Computed values

When a regular O atom near the interface of amorphous Al2O3 on bixbyite In2O3(001) (5.2 Å into the amorphous Al2O3 from interface 1, total charge +1, reaction: among the atoms of O-H, a step that breaks Al-O, Al-O and O-H and forms In-O, Al-O, Al-O, Al-O and O-H) is calculated with HSE06 (remark: one path at one site in one model; not checked against measurements), the energy change of the reaction (products minus reactants) is -0.58 eV.
We ran RPBE//rev-vdW-DF2 on NHNH* → NHN* + H* on Cu(111) and found that its transition-state energy relative to the adsorbed reactant is 1.15 eV and its E_TS − E(gas-phase reactant) is 1.06 eV.
We ran a mean-field microkinetic model on rev-vdW-DF2 (worse than guessing on published processes) on thermal ALD of IrSi on Si-terminated IrSi(011) (axes b < a < c) from Ir(EtCp)(cod), then SiCl4, then H2 (doses: 10 Pa for 2 s then 100 Pa for 10 s then 100 Pa for 10 s, with 5 s purges, cod: 1,5-cyclooctadiene) (remark: this model missed its lab check; growth from the precursor alone may be false; the model has no sink for the precursor's carbon, so any that stays limits growth; no growth of IrSi, with solid C favoured; that may be false, as this functional puts deposition too far uphill; not yet steady) and found that its net per-cycle Ir growth at 300 °C is 0.00 atoms/nm², its net per-cycle Si growth at 300 °C is 0.0063 atoms/nm², its net per-cycle Ir growth at 400 °C is 0.047 atoms/nm² and its net per-cycle Si growth at 400 °C is 0.050 atoms/nm².
We ran PW6B95-D3(BJ)//ωB97X-D3(BJ) on the gas-phase oxidative addition Rh(EtCp)(CO) + HCl → RhH(EtCp)Cl(CO) (remark: the same calculation in ωB97M-V missed its lab check on transition metals' reaction enthalpies) and found that its Δ_rH(298 K) is -158.6 kJ mol⁻¹.
We ran rev-vdW-DF2 on one Ni atom on free-standing monolayer 1H-TaS2 with O in place of one S of the upper face (at the transition state for passing through) and found that its distortion energy of the sheet is 3.51 eV.
When a C atom (in C4H12NSi; bonded to 3 H and C; one of 2 alike) of the adsorbed product of the step O-H* + SiH2(NEt2)2 → O-SiH2(NEt2)* + HNEt2 on hydroxylated α-Al2O3(0001) termination with 15.3 μ-OH/nm² (adsorbate coverage of 0.73 per nm²) is calculated with HSE06 ΔSCF on r²SCAN+rVV10 geometries (remark: its lab check passed, but had no case like this; the product may have lower forms), the C 1s BE (vs. E_vac of the adsorbate-free surface, one-point calibration to experiment) is 289.39 eV.
We ran HSE06 on r²SCAN geometries on an In atom (bonded to 5 O at 2.04 to 2.24 Å) in amorphous multicomponent oxide with In, Ga and Zn cations in a mole ratio of 4:2:3 (no defects, quench #6) (remark: such values missed their lab check, which had only other elements; a learned potential made the glass; the sign means little, as η is near 1) and found that its quadrupole coupling constant C_Q of ¹¹⁵In is 274 MHz.
When CH adsorbed on Si-terminated tetragonal MoSi2(112) precovered with 16.9 Si per nm² (1.24 nm² cell) is calculated with rev-vdW-DF2 (remark: the surface itself rearranges; the layer rearranges into a lower form than its reference; the layer has a lower arrangement that the search missed), the Bader charge on the adsorbate (net) is -1.89 e, the change in work function due to adsorption is -0.04 eV and the highest harmonic wavenumber of the adsorbate is 2980 cm-1.
We ran HSE06 on r²SCAN+rVV10 geometries on rock salt AlN with Be on 6.25% of the cation sites and compensating vacancies on 2.08% of the N sites (stress-free, one quasi-random Al45Be3N47 cell) (remark: the same calculation in r2SCAN+rVV10 missed its lab check) and found that its ΔE vs. wurtzite (B4) is 272.6 meV per formula unit.
We ran r²SCAN+rVV10 on an N atom (in C5H9N2, which has no bond to the surface; bonded to 3 C; one of 2 alike) of reacted 1,3-dimethylimidazol-2-ylidene (turned into C5H9N2 (with H from the slab, with no bond to the surface)) on 4H-SiC(0001), with one OH on each top Si atom (coverage 1.02 per nm²) (remark: an idealized termination; other products may be lower) and found that its shortest N-C bond distance is 1.34 Å, its longest N-C bond distance is 1.45 Å and its height along the surface normal, measured from the adsorbate-free slab's topmost heavy atom is 2.9 Å.
We ran scalar-relativistic ωB97M-V on a free pair of neutral antimony and xenon atoms (collision treated classically, repulsive wall only, lowest state found, as a function of relative translational energy) (remark: not checked against measurements) and found that its σ_m at 100 eV is 6.23 Å², its σ_m at 300 eV is 3.87 Å², its σ_m at 1000 eV is 2.16 Å² and its σ_m at 3000 eV is 1.14 Å².
We ran r2SCAN on 1/2[1-10](111) slip in metallic silver (Ag) (Fm-3m) (remark: not checked against measurements) and found that its unstable stacking-fault energy, also relaxed sideways is 103 mJ/m² and its fractional slip displacement at the energy maximum, with lateral as well as normal relaxation is 0.26.
When interstitial hydrogen near the interface between amorphous Al2O3 and the underlying amorphous InGaZnO4 (d = 4.5 Å from interface 1 into a-InGaZnO4, bonding: 1 O (q = +1), 1 Ga (q = -1)) is calculated with HSE06 (remark: one site in one model; a metastable level; the glass itself may hold the carrier; the H stays a proton, with its electrons on the stack's own atoms; this method missed its lab check), the (0/-1) charge transition level above the a-InGaZnO4 VBM is 2.21 eV, the energy from the 0/-1 transition level up to the amorphous InGaZnO4 CBM is 0.42 eV, the (0/-1) charge transition level above the a-Al2O3 VBM is 1.77 eV and the energy from the 0/-1 transition level up to the amorphous Al2O3 CBM is 3.66 eV.
We ran ωB97M-V//ωB97X-D3(BJ) on the reaction YF2(g) + e⁻ → YF⁺(g) + F⁻(g) + e⁻ (remark: not checked against measurements) and found that its thermodynamic threshold energy at 0 K is 9.53 eV.
We ran ωB97M-V/SMD//B3LYP-D4 on the aqueous cleavage of the Si-Si bond of SiH3-SiH3 (a cluster model of silicon) by water (helped by H3PO4) (direct reaction in 1 M etchant without forming an adduct, 3 extra explicit solvent waters) (remark: this method missed its lab check) and found that its electronic energy of the pre-reaction complex with respect to the separated reactants is -20.8 kJ mol⁻¹, its electronic energy of the first transition state relative to the separated reactants (Si-O forms, Si-Si breaks and H transfer) is 88.3 kJ/mol, its ΔE_elec of the intermediate (bond ruptured, new substituent on the central atom) relative to infinitely separated reactants is 90.9 kJ mol⁻¹, its electronic energy of the transition state involving 3 hydrogen transfers (TS2) referenced to the infinitely separated reactants is 96.4 kJ mol⁻¹ and its ΔE_elec of the product complex vs. separated reactants is -90.7 kJ mol⁻¹.
We ran r²SCAN-D4//ωB97X-D3(BJ) on WI5⁻ formation by electron attachment to gas-phase WI6 with loss of a neutral iodine atom (remark: not checked against measurements; the neutral has a lower form) and found that its thermodynamic threshold energy at 0 K is -2.56 eV.
We ran LDA on Mn-substituted polar orthorhombic ZrO2 with Mn on 3.12% of cation sites and 1.56% of the O sites vacant to compensate it (no applied stress, Zr31MnO63 quasirandom supercell (one configuration), homogeneous reversal via polar-spacer layer interchange) (remark: the same calculation in r2SCAN+rVV10 missed its lab check; real films switch at far lower fields) and found that its intrinsic coercive field from max. dE/dP along the path, forward switching is 9.0 MV/cm and its intrinsic coercive field from the maximum slope of the switching path, backward is 7.1 MV/cm.
We ran r²SCAN+rVV10 on t-Hf0.5Zr0.5O2:Ga (P42/nmc) with 6.25% Ga on the cation sublattice and 1.56% charge-compensating V_O on the O sublattice (+1% biaxial strain relative to the polar phase's (001) plane, lowest-energy orientation for this phase, one Hf15Zr15Ga2O63 SQS cell) (remark: this method missed its lab check; the tetragonal cell is distorted, and is tetragonal only on average; the atoms moved further after the cell was relaxed, which leaves some stress) and found that its one third of the trace of the static dielectric tensor at fixed strain is 33.4, its out-of-plane static permittivity at fixed strain, fourfold axis in plane is 36.6, its lowest principal static κ at fixed strain is 18.8, its intermediate principal static κ at fixed strain is 36.6 and its largest principal static dielectric constant at fixed strain is 44.8.
When diffusion of interstitial Ag in tantalum heminitride (Ta2N) (P-31m) is calculated with r2SCAN, the Bader atomic charge of silver in the transition-state configuration is -0.77 e, the μ(Ag) at the transition state is 0.0 μ_B, the saddle-point relaxation volume is 19.2 Å^3, the d_min(Ag-Ta) at the TS is 2.31 Å and the d_min(Ag-N) at the TS is 2.73 Å.
When a lone Au ad-atom on Ru(0001) (prior to any reaction with the substrate) is calculated with r²SCAN+rVV10 (remark: this method missed its lab check; the program warned about an electronic state), the energy required to remove the adatom from the surface to vacuum as a free atom is 3.75 eV.
We ran r²SCAN+rVV10 on the reaction Al-O + HF → Al-F + H-O of one molecule with one Al-O bond in Zr2Al2O7 glass (for a representative 1.85 Å bond between the Al under attack (bound to 6 O) and the leaving-group O (bound to 2 Al and 1 Zr, at 111° and 114° to the bond)) (remark: this method missed its lab check on reaction energies; a learned potential made the glass; other bonds change too; the search is unsure in glasses with a metal; the molecule falls apart with no barrier; the attacked bond doesn't fully break) and found that its reaction energy relative to the gas-phase molecule and the pristine glass (negative = exothermic) is -0.56 eV.
When the aqueous equilibrium [CeF5]²⁻ + F⁻ ⇌ [CeF6]³⁻ is calculated with ωB97M-V/C-PCM//B3LYP-D4 with no outer waters (remark: the same calculation in ωB97M-V/SMD missed its lab check), the log10 K_assoc at T = 25 °C is 9.4.
When one Rh atom on free-standing monolayer 1H-MoS2 with O in place of both S atoms of one column is calculated with RPBE on r²SCAN+rVV10 geometries (remark: the same calculation in r2SCAN+rVV10 missed its lab check; a site away from the opening is lower), the E_ads at the most favorable site, referenced to the isolated atom, positive for binding is 1.94 eV and the most favourable site energy, adatom on the perfect sheet taken as zero is 0.42 eV.
When CH3CHCHC on the Al/Ir-terminated (110) surface of IrAl is calculated with rev-vdW-DF2, the shortest C–Al bond length between adsorbate and surface is 1.93 Å, the shortest C–Ir bond length between adsorbate and surface is 2.04 Å, the longest C–C bond in the adsorbed species is 1.50 Å and the C–H bond length in the adsorbate is 1.10 Å.
We ran LAK on Sc2Ir (Fd-3m) (geometry optimized at the r²SCAN level) and found that its ρ₀λ figure of merit in the constant-mean-free-path approximation is 29.1 ×10⁻¹⁶ Ω m².
We ran r²SCAN+rVV10 with PBEsol's Born charges and ε∞ on Ba-substituted perovskite SrTiO3 (1 Ba on Sr sites per 4 formula units) ((110) film clamped to the lattice of SrRuO3, space group Pm, pseudocubic axes a ≤ b, single domain at 0 K and fixed strain) (remark: this method missed its lab check; functionals disagree over twofold along one direction; functionals give different space groups; for one orientation of the dopants; the cell is polar, so this may be a frozen ferroelectric's response; omits the quantum motion that keeps real SrTiO3 non-polar) and found that its average static permittivity ⟨ε_s⟩ is 305, its static ε_r perpendicular to the film surface is 125, its total (electronic + ionic) dielectric constant along a is 152, its b-axis static k value is 152 and its static permittivity ε_c is 610.
We ran rev-vdW-DF2 on Si2H6 on Cp-covered NiSi(111) (mixed Ni/Si termination, initially 1.9 Cp ligands per nm²) (periodic surface cell of 1.54 square nanometres) (remark: this method missed its lab check on clean surfaces; an adsorbed state may be short-lived; the clean surface's cell may differ in width; it binds differently on the clean surface) and found that its adsorption energy penalty vs. the clean surface (positive = weaker binding) is -0.02 eV.
We ran r²SCAN on r²SCAN+rVV10 geometries on intact adsorbed H2O2 on 0.25 ML O(fcc)/Ir(111)-(2×2) (adsorbate coverage of 0.98 per nm²) (remark: at best metastable, as a reacted form is lower) and found that its work function Φ of the adsorbate/substrate system is 5.65 eV.
When a W interstitial defect (W(i)) in rhombohedral aluminium trifluoride is calculated with HSE06 (remark: a lower state may be missing; this method missed its lab check on levels), the zero-phonon line (ZPL) for electron capture at q = +3 is 6.42 eV, the Franck–Condon shift for electron capture at charge +3 is 3.14 eV, the mean phonon energy ħω for electron capture at q = +3 is 45 meV, the Huang–Rhys factor (lower bound) for electron capture in the +3 charge state is 69.8, the configuration-coordinate crossing-point barrier for electron capture by the +3 charge state is 0.85 eV and the E_em (radiative e⁻ capture, initial charge +3) is 3.27 eV.
We ran HSE06 on r²SCAN geometries on an In atom (bonded to 6 O; 3.60 Å from the defect) at an O vacancy (charge +2; the missing O was bonded to 3 In; nearest metals In at 2.2 Å, In at 2.3 Å, In at 2.3 Å, In at 3.6 Å and In at 3.6 Å) in amorphous In-Ga-O with In:Ga = 3:1 (remark: such values missed their lab check, which had only other elements; a learned potential made the glass) and found that its quadrupole coupling constant C_Q of ¹¹⁵In is 191 MHz.
We ran HSE06 on r²SCAN geometries on an In atom (bonded to 6 O at 2.10 to 2.35 Å) (the higher in coupling of 2 such) in amorphous multicomponent oxide with In, Ga and Zn cations in a mole ratio of 5:1:6 (no defects, quench #2) (remark: such values missed their lab check, which had only other elements; a learned potential made the glass) and found that its quadrupole coupling constant C_Q of ¹¹⁵In is 274 MHz.
When the reaction RuCpEt(CO)2 → Ru(C5H5)Et(CO)* + CO (RuCpEt(CO)2 = dicarbonyl(cyclopentadienyl)(ethyl)ruthenium) at a full inhibitor layer of acetylacetone (enol) (bound by Hacac + NH2* → C5H7O2* + NH3; 3.4 per nm²), less one molecule per cell, on a-Si3N4 with 4.3 NH2/nm² and 4.3 NH/nm² (in-plane cell area 1.16 nm², pressure of the gas 10 Pa) is calculated with transition-state theory on r²SCAN+rVV10 (remark: not checked against measurements; a higher saddle may lie on the way; its edge-sharing tetrahedra may be unusually reactive; no saddle was found; one patch of a glass that a learned potential made; the products lie above the transition state; the slab has a lower form; with estimated vibrations), the log₁₀ of the net reaction rate per surface site (s⁻¹) at 150 °C, side reactions ignored is -28.9, the log₁₀ of the net reaction rate per surface site (s⁻¹) at 250 °C, side reactions ignored is -23.8 and the log₁₀ of the net reaction rate per surface site (s⁻¹) at 350 °C, side reactions ignored is -20.3.